Calculated properties

Q: What does r²SCAN give for Al3 Y3 Zn2 (Cmcm)?
A: The Zn–Al nearest-neighbor distance is 2.57 Å and the Y–Al nearest-neighbor distance is 3.09 Å.

Q: What does r2SCAN+rVV10 give for Ba1 O10 (P4/mmm)?
A: The conduction-band effective mass is 6.20 m₀.

Task: estimate the r2SCAN+rVV10 shifted to the HSE06 gap result for Rb2InNpBr6 (P21/c).
Answer: direct absorption edge (α = 1 μm⁻¹) 3.62 eV, theoretical onset–gap separation (E_onset − E_gap) 0.29 eV, direct absorption edge (α = 10 μm⁻¹) 4.41 eV, direct optical absorption coefficient α at λ = 589 nm 0.00 per μm and theoretical maximum power conversion efficiency of a 0.5 μm thick solar cell from direct absorption 0.6 %

Q: What does r²SCAN give for Ru4RhAl5 (P4/mmm)?
A: The mean net atomic charge of Ru from Bader analysis is -2.11 e, the mean net atomic charge of Rh from Bader analysis is -1.92 e and the mean net atomic charge of Al from Bader analysis is 2.07 e.